Computed values

Calculations on an O atom (bonded to 2 In and 2 Zn; 3.80 Å from the defect) at interstitial H (charge -1; as a hydroxyl; nearest metals Ga at 2.5 Å, Ga at 2.6 Å, Ga at 2.6 Å, Ga at 2.6 Å and In at 2.6 Å) in a-InGaZnO (In:Ga:Zn = 1:2:1) with LAK on r²SCAN geometries (remark: such values missed their lab check; a learned potential made the glass; metals trap two of the electrons, and in HSE06 such forms are almost never as stable as charge +1) yield a NQCC C_Q for ¹⁷O of -1.36 MHz.
Calculations on an O atom (bonded to 1 In and 3 Ga; 3.30 Å from the defect) at an O vacancy (charge 0; the missing O was bonded to 3 In and 1 Ga; nearest metals Ga at 1.8 Å, In at 1.8 Å, In at 2.2 Å, In at 2.5 Å and Ga at 3.3 Å) in amorphous In-Ga oxide (In:Ga = 1:1) with LAK on r²SCAN geometries (remark: such values missed their lab check; a learned potential made the glass) yield a NQCC C_Q for ¹⁷O of -3.13 MHz.
Calculations on an O atom (bonded to 1 In, 1 Ga and 1 Zn at 1.84 to 2.17 Å) in a-InGaZnO4 (cooling rate 3 K/ps) (defect-free, melt-quenched sample 8) with r²SCAN with semicore states (remark: such values missed their lab check; a learned potential made the glass) yield a NQCC C_Q for ¹⁷O of -3.70 MHz.
Calculations on an O atom (bonded to 1 Ga and 2 Zn; 3.70 Å from the defect) at an O vacancy (charge 0; the missing O was bonded to 1 Ga and 2 Zn; nearest metals Zn at 1.5 Å, Ga at 1.6 Å, Zn at 1.8 Å, Zn at 3.4 Å and In at 3.6 Å) in a-InGaZnO (In:Ga:Zn = 1:1:4) with r2SCAN (remark: such values missed their lab check; a learned potential made the glass) yield a NQCC C_Q for ¹⁷O of 4.15 MHz and an asymmetry ηQ of the quadrupole coupling tensor of 0.35.
Calculations on an O atom (bonded to 3 In at 2.06 to 2.11 Å) in a-InGaZnO (In:Ga:Zn = 2:2:1) (defect-free, melt-quenched sample 7) with r2SCAN (remark: such values missed their lab check; a learned potential made the glass) yield a NQCC C_Q for ¹⁷O of 4.28 MHz and an asymmetry ηQ of the quadrupole coupling tensor of 0.21.
With HSE06 on r²SCAN geometries, we obtain for an O atom (bonded to 4 Ga at 1.91 to 2.05 Å) in In-Ga-O in the amorphous phase (In:Ga at. ratio 3:1) (defect-free, melt-quenched sample 1) (remark: such values missed their lab check; a learned potential made the glass) a NQCC C_Q for ¹⁷O of 2.68 MHz.
Calculations on an O atom (bonded to 2 Ga and 2 Zn at 1.83 to 2.16 Å) in amorphous In-Ga-Zn oxide (In:Ga:Zn = 3:2:1) (defect-free, quenched sample 1) with LAK on r²SCAN geometries (remark: such values missed their lab check; a learned potential made the glass) yield a NQCC C_Q for ¹⁷O of -2.91 MHz.
With HSE06 on r²SCAN geometries, we obtain for an O atom (bonded to 3 In; to 4 In without the defect; 1.50 Å from the defect) at an O vacancy (charge +2; the missing O was bonded to 3 In; nearest metals In at 2.1 Å, In at 2.1 Å, In at 2.3 Å, In at 3.5 Å and In at 3.6 Å) in amorphous In2O3 (a-In2O3) (remark: such values missed their lab check; a learned potential made the glass; includes a lasting rearrangement of the glass) a NQCC C_Q for ¹⁷O of 5.07 MHz.
Calculations on an O atom (bonded to 1 In, 1 Ga and 2 Zn; to 1 In, 1 Ga and 1 Zn without the defect; 2.15 Å from the defect) at an O vacancy (charge +2; the missing O was bonded to 1 In, 1 Ga and 2 Zn; nearest metals Zn at 1.8 Å, In at 2.1 Å, Zn at 2.5 Å, Ga at 2.7 Å and Zn at 3.1 Å) in a-InGaZnO (In:Ga:Zn = 2:1:3) with LAK on r²SCAN geometries (remark: such values missed their lab check; a learned potential made the glass; includes a lasting rearrangement of the glass) yield a NQCC C_Q for ¹⁷O of 3.03 MHz.
Calculations on an O atom (bonded to 3 In and 1 Ga; 2.76 Å from the defect) at interstitial H (charge +1; as a hydroxyl; nearest metals In at 2.6 Å, In at 2.8 Å, In at 2.8 Å, In at 3.0 Å and Ga at 3.1 Å) in a-InGaZnO (In:Ga:Zn = 2:1:1) with LAK on r²SCAN geometries (remark: such values missed their lab check; a learned potential made the glass; the sign means little, as η is near 1) yield a NQCC C_Q for ¹⁷O of -2.33 MHz.
With r²SCAN with semicore states, we obtain for an O atom (bonded to 1 In, 1 Ga and 2 Zn at 1.83 to 2.24 Å) in amorphous In-Ga-Zn oxide (In:Ga:Zn = 5:1:6) (defect-free, quenched sample 1) (remark: such values missed their lab check; a learned potential made the glass) a NQCC C_Q for ¹⁷O of -2.04 MHz.
Calculations on an O atom (bonded to 2 Ga and 1 Zn; 3.39 Å from the defect) at interstitial H (charge -1; as H on metal; nearest metals Zn at 1.6 Å, Zn at 1.8 Å, Zn at 2.8 Å, Zn at 3.2 Å and Ga at 3.3 Å) in Ga-Zn-O in the amorphous phase (Ga:Zn at. ratio 1:2) with HSE06 on r²SCAN geometries (remark: such values missed their lab check; a learned potential made the glass; usually not the lowest form at this charge; includes a lasting rearrangement of the glass) yield a NQCC C_Q for ¹⁷O of 4.61 MHz.
Calculations on an O atom (bonded to 1 Ga and 3 Zn at 1.93 to 2.03 Å) in a-InGaZnO (In:Ga:Zn = 1:1:2) (defect-free, melt-quenched sample 3) with r2SCAN (remark: such values missed their lab check; a learned potential made the glass; the sign means little, as η is near 1) yield a NQCC C_Q for ¹⁷O of 0.95 MHz and an asymmetry ηQ of the quadrupole coupling tensor of 0.99.
With r2SCAN, we obtain for an O atom (bonded to 1 Ga and 2 Zn at 1.82 to 1.94 Å) in a-InGaZnO (In:Ga:Zn = 1:3:6) (defect-free, melt-quenched sample 4) (remark: such values missed their lab check; a learned potential made the glass) a NQCC C_Q for ¹⁷O of 4.67 MHz and an asymmetry ηQ of the quadrupole coupling tensor of 0.28.
With r2SCAN, we obtain for an O atom (bonded to 3 Ga; 3.50 Å from the defect) at interstitial H (charge +1; as a hydroxyl; nearest metals Ga at 2.5 Å, Ga at 2.6 Å, In at 2.9 Å, In at 3.3 Å and Zn at 3.5 Å) in a-InGaZnO (In:Ga:Zn = 1:3:2) (remark: such values missed their lab check; a learned potential made the glass) a NQCC C_Q for ¹⁷O of 5.29 MHz and an asymmetry ηQ of the quadrupole coupling tensor of 0.22.
With LAK on r²SCAN geometries, we obtain for an O atom (bonded to 3 In and 1 Zn; 2.85 Å from the defect) at an O vacancy holding one H (charge +1; as H on metal; the missing O was bonded to 3 In and 1 Zn; nearest metals In at 2.0 Å, Zn at 2.5 Å, In at 2.6 Å, In at 2.8 Å and In at 3.0 Å) in amorphous In-Zn oxide (In:Zn = 5:1) (remark: such values missed their lab check; a learned potential made the glass) a NQCC C_Q for ¹⁷O of 1.16 MHz.
With r²SCAN with semicore states, we obtain for an O atom (bonded to 3 Ga at 1.84 to 1.90 Å) (the higher in coupling of 2 such) in amorphous Ga2O3 (defect-free, quenched sample 1) (remark: such values missed their lab check; a learned potential made the glass) a NQCC C_Q for ¹⁷O of 5.37 MHz.
With HSE06 on r²SCAN geometries, we obtain for an O atom (bonded to 2 In and 1 Zn at 2.02 to 2.14 Å) in a-InGaZnO (In:Ga:Zn = 2:1:2) (defect-free, melt-quenched sample 2) (remark: such values missed their lab check; a learned potential made the glass) a NQCC C_Q for ¹⁷O of 5.86 MHz.
Calculations on an O atom (bonded to 3 In and 1 Ga; 3.04 Å from the defect) at interstitial H (charge -1; as a hydroxyl; nearest metals In at 2.3 Å, In at 2.5 Å, Zn at 2.5 Å, In at 2.6 Å and In at 2.8 Å) in a-InGaZnO (In:Ga:Zn = 4:2:3) with r2SCAN (remark: such values missed their lab check; a learned potential made the glass; metals trap two of the electrons, and in HSE06 such forms are almost never as stable as charge +1) yield a NQCC C_Q for ¹⁷O of -1.83 MHz and an asymmetry ηQ of the quadrupole coupling tensor of 0.63.
Calculations on an O atom (bonded to 3 In and 1 Zn at 1.97 to 2.32 Å) in a-InGaZnO (In:Ga:Zn = 3:1:2) (defect-free, melt-quenched sample 7) with LAK on r²SCAN geometries (remark: such values missed their lab check; a learned potential made the glass) yield a NQCC C_Q for ¹⁷O of -3.73 MHz.
Calculations on an O atom (bonded to 1 In and 2 Ga; 3.06 Å from the defect) at an O vacancy holding two H (charge +2; as one H on metal and a hydroxyl; the missing O was bonded to 4 Ga; nearest metals Ga at 1.8 Å, Ga at 2.0 Å, Ga at 2.2 Å, Ga at 2.2 Å and Ga at 3.3 Å) in amorphous In-Ga oxide (In:Ga = 1:2) with LAK on r²SCAN geometries (remark: such values missed their lab check; a learned potential made the glass) yield a NQCC C_Q for ¹⁷O of 5.22 MHz.
With LAK on r²SCAN geometries, we obtain for an O atom (bonded to 1 In and 3 Zn; 4.00 Å from the defect) at interstitial H (charge -1; as a hydroxyl; nearest metals Zn at 2.3 Å, Zn at 2.4 Å, In at 2.7 Å, Zn at 2.7 Å and Zn at 2.8 Å) in In-Zn-O in the amorphous phase (In:Zn at. ratio 1:3) (remark: such values missed their lab check; a learned potential made the glass; it may ionize in a larger cell; metals trap two of the electrons, and in HSE06 such forms are almost never as stable as charge +1) a NQCC C_Q for ¹⁷O of 3.10 MHz.
With HSE06 on r²SCAN geometries, we obtain for an O atom (bonded to 4 In; 2.96 Å from the defect) at an O vacancy holding two H (charge 0; as two H on metals; the missing O was bonded to 4 In; nearest metals In at 2.1 Å, In at 2.2 Å, In at 2.3 Å, In at 2.3 Å and In at 3.4 Å) in amorphous In-Ga-Zn oxide (In:Ga:Zn = 10:1:1) (remark: such values missed their lab check; a learned potential made the glass) a NQCC C_Q for ¹⁷O of 1.17 MHz.